Computed values

SnHPO4 in P2_1/c, F substituting for O, 4e site (0.49, 0.08, 0.77), in equilibrium with the decomposition products of the host
functional: r²SCAN+rVV10 with HSE06 band edges
formation energy with the Fermi level at midgap: 0.92 eV

SrTeSe2 in Pm, S on Se's site, site 2c at 0.51 0.25 0.14, in the growth that favours it most
functional: r²SCAN+rVV10 with HSE06 band edges
formation energy with the Fermi level at midgap: 0.13 eV